Simulation summary

- BaIr2Sn2 (I4/mmm): r2SCAN absorption cross section per unit volume of a small sphere in water from 400 to 700 nm 16 μm²/μm³, absorption cross section per unit volume of a small sphere in water from 700 to 1350 nm 7.3 μm²/μm³
- CsMgPdF5 (Imma): r2SCAN Vzz at the Cs nucleus 8.56 ×10²¹ V/m², cesium electric field gradient (EFG) asymmetry parameter 0.34, magnitude of the Cs quadrupole coupling constant 0.710 MHz, highest nuclear quadrupole resonance frequency of cesium 0.150 MHz, Vzz at the Mg nucleus -0.67 ×10²¹ V/m², magnesium electric field gradient (EFG) asymmetry parameter 0.44